Calculations on LiMgAlP2 (I-4) with r²SCAN yield an electronic contribution to the dielectric constant from r2SCAN of 6.81.